rMS-RPBEl run on PdO2F2 in P-1, No. 2, neutral vacancy on the O sublattice (VO) (site 1 of 2), 30-atom supercell, referenced to the pure elements (remark: doubtful: it includes the strain energy of another functional's geometry) finished: formation enthalpy = 0.31 eV
DFT (PBEsol) run on SnScBa2O6 in Fm-3m, No. 225, neutral Sn self-interstitial (Sn_{i}), 30-atom supercell, referenced to the pure elements finished: formation enthalpy = 0.81 eV
hybrid DFT (HSE06) run on Sn3Sr5 in Fmmm, No. 69, neutral vacancy on the Sr sublattice (VSr) (5-fold site), Sn-rich limit, 32-atom supercell (remark: doubtful: it includes the strain energy of another functional's geometry) finished: formation enthalpy = 1.48 eV
r2SCAN+rVV10 run on ZrTi2Fe3 in P4/mmm, neutral Fe vacancy (next to 6 Fe, 4 Ti and 4 Zr), 54-atom cell, from the pure elements (remark: doubtful) finished: formation enthalpy = 0.99 eV
r2SCAN+SOC run on AlIrO4 in I4_1md, No. 109, neutral vacancy on the Ir sublattice (VIr), 48-atom supercell, referenced to the pure elements (remark: doubtful: it includes the strain energy of another functional's geometry) finished: formation enthalpy = 8.75 eV
DFT-LDA run on Cd7S5Se2 in I-4m2, No. 119, neutral vacancy on the S sublattice (VS) (site 2 of 3), 28-atom supercell, referenced to the pure elements (remark: doubtful: it includes the strain energy of another functional's geometry) finished: formation enthalpy = 3.09 eV
MS-PBEl run on MoW2NbB4 in Amm2, No. 38, neutral vacancy on the B sublattice (VB) (site 3 of 3), 24-atom supercell, referenced to the pure elements (remark: doubtful: it includes the strain energy of another functional's geometry) finished: formation enthalpy = 1.19 eV
PET-OMAD-S (machine-learned potential) run on ZnLaMg4 in Pmma, No. 51, neutral vacancy on the Zn sublattice (VZn), 24-atom supercell, referenced to the pure elements finished: formation enthalpy = 0.65 eV
rMS-RPBEl run on Ga2InN2As in P3m1, No. 156, neutral vacancy on the Ga sublattice (VGa) (next to 1 N), 24-atom supercell, referenced to the pure elements finished: formation enthalpy = 1.43 eV
hybrid DFT (HSE06) run on Fe2SrBa3O9 in P-3m1, No. 164, neutral vacancy on the Fe sublattice (VFe), 45-atom supercell, referenced to the pure elements (remark: not the ground state; doubtful: it includes the strain energy of another functional's geometry) finished: formation enthalpy = 9.38 eV
r2SCAN+D3(BJ) run on Ga2In2S5Se in C2, No. 5, neutral vacancy on the S sublattice (VS) (site 2 of 3), 30-atom supercell, referenced to the pure elements (remark: doubtful: this method may have relaxed the cell to another structure than the given one) finished: formation enthalpy = 3.29 eV
SevenNet-l3i5+D3(BJ) (machine-learned potential) run on NbNa3Se4 in I-43m, No. 217, neutral vacancy on the Se sublattice (VSe), 32-atom supercell, referenced to the pure elements finished: formation enthalpy = 2.64 eV
PET-OMAD-S (machine-learned potential) run on Ir3Mo2B5 in Imm2, No. 44, neutral vacancy on the B sublattice (VB) (site 3 of 3), 50-atom supercell, referenced to the pure elements finished: formation enthalpy = 2.41 eV
PET-OMat-S (machine-learned potential) run on ZrHf5N5 in C2/m, No. 12, neutral vacancy on the N sublattice (VN) (site 1 of 3), 33-atom supercell, referenced to the pure elements finished: formation enthalpy = 3.26 eV
AM05 run on Ti4C3O in R-3m, No. 166, neutral vacancy on the Ti sublattice (VTi) (next to 6 C), 32-atom supercell, referenced to the pure elements (remark: doubtful: it includes the strain energy of another functional's geometry) finished: formation enthalpy = 7.52 eV
DFT (r2SCAN) run on GaInScN3 in C2, No. 5, neutral vacancy on the Ga sublattice (VGa) (site 1 of 2), 36-atom supercell, referenced to the pure elements finished: formation enthalpy = 5.27 eV
DFT (PBEsol) run on Y5CS5 in P-1, neutral Y vacancy (site 2 of 3), 33-atom cell, from the pure elements finished: formation enthalpy = 4.49 eV
PET-OMat-S (machine-learned potential) run on NbZr3HfN5 in R3m, No. 160, neutral vacancy on the Zr sublattice (VZr) (site 1 of 3), 30-atom supercell, referenced to the pure elements finished: formation enthalpy = 2.21 eV
DFT (PBEsol) run on La4Mg3 in P2/m, No. 10, neutral vacancy on the La sublattice (VLa) (15-fold site), Mg-rich limit, 28-atom supercell finished: formation enthalpy = 1.68 eV
DFT (r2SCAN) run on Ga4Zn3PtCa2 in P-4m2, No. 115, neutral Pt-on-Ga antisite (PtGa) (site 2 of 3), 30-atom supercell, referenced to the pure elements finished: formation enthalpy = -1.04 eV
DFT-LDA run on SnTa3 in P4/mmm, No. 123, neutral Sn-on-Ta antisite (SnTa) (site 2 of 2), Ta-rich limit, 32-atom supercell (remark: doubtful: it includes the strain energy of another functional's geometry) finished: formation enthalpy = 0.32 eV
r2SCAN+SOC run on Ga3CaBa3 in P6_3/mmc, No. 194, neutral vacancy on the Ca sublattice (VCa), 42-atom supercell, referenced to the pure elements (remark: doubtful: it includes the strain energy of another functional's geometry) finished: formation enthalpy = 0.24 eV
DFT (r2SCAN) run on Al6CuNi4Pt in P4mm, No. 99, neutral vacancy on the Ni sublattice (VNi) (site 1 of 4), 24-atom supercell, referenced to the pure elements finished: formation enthalpy = 1.20 eV
DFT (PBEsol) run on Sn2GaNb5 in C2/c, No. 15, neutral Sn-on-Ga antisite (SnGa), 32-atom supercell, referenced to the pure elements finished: formation enthalpy = 0.86 eV